Calculated properties

Formula	Case	Theory	Remark	Result
short-circuited TiN(111)/Al0.67Sc0.33N(0001)/TiN(111) capacitor with a wurtzite film and Ti-terminated electrodes	8 cation planes thick, ordered alloy with zigzag chains of the rarer cation, rock-salt TiN strained to fit the film, abrupt single-domain model, with 1 N removed and 1 O added for each outermost cation at its top interface, polarized toward the top interface	RPBE on r2SCAN+rVV10 geometries	not checked against measurements; the electrode is strained by up to 5.6%; a band edge is near the Fermi level in r2SCAN+rVV10, so carriers may spill into the film	ΔΦ_Bn (top interface, vs. stoichiometric interface) -1.60 eV
a shorted capacitor of polar (Pca21) Hf0.5Zr0.5O2 (001) between Mo(110) electrodes	8 cation planes thick, ordered alloy, bcc Mo strained to fit the film, abrupt single-domain model, polarization counted from cubic fluorite, with La in place of all the outermost cations and 1/2 O removed for each outermost cation at its top interface, polarized away from the top interface	LDA on r2SCAN+rVV10 geometries	not checked against measurements	ΔΦ_Bn (top interface, vs. stoichiometric interface) 0.66 eV
FE Hf0.5Zr0.5O2(001) (Pca2_1) between Si-terminated CoSi2(001) plates with no voltage across them	8 cation planes thick, ordered alloy, fluorite-type CoSi2 strained to fit the film, abrupt single-domain model, polarization counted from cubic fluorite, with 1/2 N added for each outermost cation at its top interface, polarized toward the top interface	TASK on r2SCAN+rVV10 geometries	not checked against measurements; the electrode is strained by up to 5.1%	ΔΦ_Bn (top interface, vs. stoichiometric interface) -0.58 eV
ferroelectric Pca2_1 Hf0.5Zr0.5O2(001) film sandwiched between Ti-terminated TiN(111) electrodes under short-circuit conditions	8 cation planes thick, ordered alloy, rock-salt TiN strained to fit the film, abrupt single-domain model, polarization counted from cubic fluorite, with Y in place of all the outermost cations and 1/2 O removed for each outermost cation at its top interface, polarized toward the top interface	LDA on r2SCAN+rVV10 geometries	not checked against measurements; the reference film became distorted at an interface	ΔΦ_Bn (top interface, vs. stoichiometric interface) 0.11 eV
ferroelectric Pca2_1 Hf0.5Zr0.5O2(001) film sandwiched between Ta-terminated TaN(111) electrodes under short-circuit conditions	8 cation planes thick, ordered alloy, rock-salt TaN strained to fit the film, abrupt single-domain model, polarization counted from cubic fluorite, with 1/2 O added and 1/2 H added for each outermost cation at its top interface, polarized away from the top interface	TASK on r2SCAN+rVV10 geometries	not checked against measurements; an electrode reconstructed; an electrode reconstructed in the reference capacitor	ΔΦ_Bn (top interface, vs. stoichiometric interface) -0.82 eV
a shorted capacitor of polar (Pca21) Hf0.5Zr0.5O2 (001) between W(110) electrodes	8 cation planes thick, ordered alloy, bcc W strained to fit the film, abrupt single-domain model, polarization counted from cubic fluorite, with 1/2 N added for each outermost cation at its top interface, polarized toward the top interface	TASK on r2SCAN+rVV10 geometries	not checked against measurements	ΔΦ_Bn (top interface, vs. stoichiometric interface) -0.08 eV
FE Hf0.5Zr0.5O2(111) (Pca2_1) between (111)-oriented platinum plates with no voltage across them	6 cation planes thick, ordered alloy, fcc Pt strained to fit the film, abrupt single-domain model, polarization counted from cubic fluorite, with 1/2 N added for each outermost cation at its top interface, polarized toward the top interface	LDA on r2SCAN+rVV10 geometries	not checked against measurements; an electrode reconstructed; an electrode reconstructed in the reference capacitor	ΔΦ_Bn (top interface, vs. stoichiometric interface) -0.27 eV
(0001)-oriented wurtzite Al0.67Sc0.33N between shorted (110)-oriented molybdenum electrodes	8 cation planes thick, ordered alloy with zigzag chains of the rarer cation, bcc Mo strained to fit the film, abrupt single-domain model, with 1/3 N removed for each outermost cation at its top interface, polarized away from the top interface	RPBE on r2SCAN+rVV10 geometries	not checked against measurements	ΔΦ_Bn (top interface, vs. stoichiometric interface) -0.20 eV
orthorhombic (Pca2_1) ZrO2(001) ferroelectric capacitor with W(110) electrodes at zero bias	8 cation planes thick, bcc W strained to fit the film, abrupt single-domain model, polarization counted from cubic fluorite, with 1/2 N added for each outermost cation at its top interface, polarized away from the top interface	RPBE on r2SCAN+rVV10 geometries	not checked against measurements	ΔΦ_Bn (top interface, vs. stoichiometric interface) -0.09 eV
FE Hf0.5Zr0.5O2(111) (Pca2_1) between (111)-oriented iridium plates with no voltage across them	6 cation planes thick, ordered alloy, fcc Ir strained to fit the film, abrupt single-domain model, polarization counted from cubic fluorite, with 1/2 O removed for each outermost cation at its top interface, polarized toward the top interface	LDA on r2SCAN+rVV10 geometries	not checked against measurements	ΔΦ_Bn (top interface, vs. stoichiometric interface) -0.28 eV
orthorhombic (Pca2_1) HfO2(111) ferroelectric capacitor with Ru(0001) electrodes at zero bias	6 cation planes thick, hcp Ru strained to fit the film, abrupt single-domain model, polarization counted from cubic fluorite, with 1/2 O removed and 1/2 N added for each outermost cation at its top interface, polarized away from the top interface	PBEsol on r2SCAN+rVV10 geometries	not checked against measurements	ΔΦ_Bn (top interface, vs. stoichiometric interface) -0.05 eV
FE Hf0.5Zr0.5O2(111) (Pca2_1) between (111)-oriented rhodium plates with no voltage across them	6 cation planes thick, ordered alloy, fcc Rh strained to fit the film, abrupt single-domain model, polarization counted from cubic fluorite, with 1/2 O removed and 1/2 F added for each outermost cation at its top interface, polarized toward the top interface	TASK on r2SCAN+rVV10 geometries	not checked against measurements	ΔΦ_Bn (top interface, vs. stoichiometric interface) -0.18 eV
(0001)-oriented wurtzite Al0.67Sc0.33N between shorted (110)-oriented tungsten electrodes	8 cation planes thick, ordered alloy with zigzag chains of the rarer cation, bcc W strained to fit the film, abrupt single-domain model, with 1/3 N removed for each outermost cation at its top interface, polarized toward the top interface	r2SCAN+rVV10	not checked against measurements	ΔΦ_Bn (top interface, vs. stoichiometric interface) -0.36 eV
ferroelectric Pca2_1 Hf0.5Zr0.5O2(001) film sandwiched between O-terminated IrO2(100) electrodes under short-circuit conditions	8 cation planes thick, ordered alloy, rutile IrO2 strained to fit the film, abrupt single-domain model, polarization counted from cubic fluorite, with 1/2 O added for each outermost cation at its top interface, polarized toward the top interface, reached by spontaneous reversal from the opposite polarity	PBEsol on r2SCAN+rVV10 geometries	not checked against measurements; the reference film became distorted at an interface	shift of the top interface's electron barrier from the stoichiometric interface's (with the stoichiometric capacitor polarized the opposite way) -0.83 eV
orthorhombic (Pca2_1) HfO2(001) ferroelectric capacitor with Mo(110) electrodes at zero bias	8 cation planes thick, bcc Mo strained to fit the film, abrupt single-domain model, polarization counted from cubic fluorite, with 1/2 O removed and 1/2 N added for each outermost cation at its top interface, polarized away from the top interface	LDA on r2SCAN+rVV10 geometries	not checked against measurements	ΔΦ_Bn (top interface, vs. stoichiometric interface) 0.15 eV
orthorhombic (Pca2_1) ZrO2(111) ferroelectric capacitor with Ru(0001) electrodes at zero bias	6 cation planes thick, hcp Ru strained to fit the film, abrupt single-domain model, polarization counted from cubic fluorite, with 1/2 H added for each outermost cation at its top interface, polarized toward the top interface	LDA on r2SCAN+rVV10 geometries	not checked against measurements	ΔΦ_Bn (top interface, vs. stoichiometric interface) -0.12 eV